Simulation summary

Calculations on the reaction Ru(chd)(CO)* → Ru(CO)* + chd* on Al/Ru-terminated RuAl(110) (chd: 1,3-cyclohexadiene) with optB88-vdW//rev-vdW-DF2 (remark: the same calculation in rev-vdW-DF2 missed its lab check; the saddle has no imaginary mode on a rigid slab; close to its periodic image, so may depend on the cell's size; DFT didn't follow the whole path) yield an E_a from the adsorbed reactant of 1.11 eV.